Experiment gives NaH3Se2O6 (P21/c) an optical gap of 4.9 eV (single crystal, 298 K, approximate value, optical absorption edge). With B3LYP, we obtain for sodium trihydrogen selenite (NaH3Se2O6) (P21/c, no. 14) a calculated energy gap of 6.2 eV. In experiments on Li2WO4 (R-3), the optical gap is 4.1 eV (direct allowed Tauc fit, UV-Vis Kubelka-Munk Tauc plot). With B3LYP, we obtain for Li2WO4 (R-3) a calculated energy gap of 7.1 eV. Measurements on RuAs2 (Pnnm) find an optical gap of 0.8 eV (powder, 295 K, approximate, diffuse reflectance). With LAK, we obtain for marcasite-type RuAs2 (Pnnm) (on the r2SCAN structure) a calculated energy gap of 0.7 eV. In the lab, Sc2O3 (Ia-3) shows a band gap of 6.0 eV (cubic). With DD-r²SCANH, we obtain for cubic scandium sesquioxide (Ia-3, no. 206) (geometry: r2SCAN) a calculated energy gap of 6.7 eV.